Calculated properties

Calculations on Cd at the Pd position in PdCu6Zn (No. 187) (sublattice concentration 1/6) with PET-OMat-S (machine-learned potential) yield a ΔE_sub of 0.69 eV.
With r²SCAN, we obtain for Ga2GeS (No. 122) a harmonic mean of the directional hole effective masses of 0.261 m₀, a modulus of rigidity (Hill average) of 38.11 GPa, a VRH Young's modulus of 96.14 GPa, a C11 of 99.47 GPa, a C12 of 53.68 GPa and a C13 of 48.11 GPa.
Calculations on RbMgAuTe2 (No. 67) with BLYP+D3(BJ) (remark: doubtful: it includes the strain energy of another functional's geometry) yield a formation energy from the elements of -0.74 eV per atom.
Calculations on the neutral Mg vacancy (next to 6 Mg, 4 Sc and 2 Zr) in Mg3ScZr2 (No. 12) (36 atoms/cell) with HSE06 yield a DOS within ~0.4 eV of EF of 0.762 states/eV per atom.
With r²SCAN+D3(BJ), we obtain for an isolated sheet of PtPdTe3S (No. 156) (thickness 1 layer) an average nearest-neighbor distance of 2.615 Å, a thickness between the outermost atoms of 7.915 Å and a cell length a of 3.920 Å.
With r²SCAN, we obtain for Fe2CoSn3 (No. 65) a net magnetic moment μ of 1.10 μB per atom.
Calculations on Ni6TiSi3Ge (No. 38) with PBEsol yield a volume of 11.9 Å^3/atom.
Calculations on the PtPd2Cu(001) surface (No. 63) (thickness t = 7.6 Å) with r²SCAN (remark: doubtful) yield a DOS within ~0.2 eV of EF of 1.394 states/eV per atom.